Computed values

Within PBE+D3(BJ), SSeTi (C2/m, no. 12) (lattice fixed to that of HfSSe) is found to have a ⟨dNN⟩ of 2.512 angstrom and a ⟨dNN⟩ (Ti site, 6-fold coordination) of 2.537 angstrom.